Calculations on the gas-phase dissociative ionization e⁻ + SiH2(OEt) → SiH(OEt)⁺ + H + 2 e⁻ with ωB97M-V//ωB97X-D3(BJ) (remark: not checked against measurements) yield a thermochemical threshold E_th(0 K) of 10.48 eV.

With r2SCAN ΔSCF, we obtain for the O atom (of those within 4 Å) whose 1s level changes most at an O vacancy holding two H (charge 0) in amorphous In-Ga-Zn oxide (In:Ga:Zn = 4:2:3) (remark: not checked against measurements; a learned potential made the glass) a ΔE_B(O 1s) relative to the O average in the defect-free film (mean of 5 sites) of -0.44 eV, an O 1s core-level binding energy shift relative to the O average in the defect-free film (minimum over 5 sites) of -0.73 eV, a shift in O 1s core-electron binding energy (ΔCEBE) from the O average of the film without defects, maximum of 5 sites of 0.05 eV and a 1σ width of the O 1s core-level shift (CLS) distribution for 5 sites of 0.34 eV.

Calculations on the oxygen-magnesium pair (O_{N}–Mg_{Si}) in beta-silicon nitride (charge 0, spin 1/2, on the N site with 3 Si at a mean 1.74 Å, about C1 symmetry, nucleus: Mg with 3 N at 1.91 to 2.00 Å and 1 O at 1.96 Å, part of the defect, 2.0 Å from the atom with the most spin) with DD-PBE0 on HSE06 geometries yield an integrated spin magnetization in the atom's Voronoi volume of -0.001 electrons.

Calculations on a surface Ni atom (bonded to 4 Si, and to C of the adsorbate; 0.2 Å above the adsorbate-free surface's top heavy atom) beside reacted Cr(CO)6 (split into C5CrO5 (on Ni and Si) and CO (on Ni)) on bare Pnma-NiSi(010) (shortest cell edge along b) (surface coverage 0.89 nm⁻²) with r2SCAN ΔSCF on r2SCAN+rVV10 geometries (remark: its lab check passed, but had no case like this; the thin slab distorts; the surface is metastable, as it has a lower form; its calibration, in a metal, may not carry over; other products may be lower) yield a BE(Ni 2p3/2) relative to the Fermi edge with single-line experimental calibration of 853.75 eV.